Simulation summary

compound  system  functional  shortest Al–F bond length [angstrom]  longest Al–F bond [angstrom]  Al(adsorbate)-O(surface) bond distance [angstrom]  vertical position with respect to the top non-H surface atom prior to adsorption [angstrom]
α-cristobalite SiO2(101) with 4.9 single silanols per nm²  Al atom (bonded to 3 F, and to O of the surface) of intact adsorbed AlF3, coverage 0.61 per nm²  r2SCAN+rVV10  1.64  1.67  1.88  1.6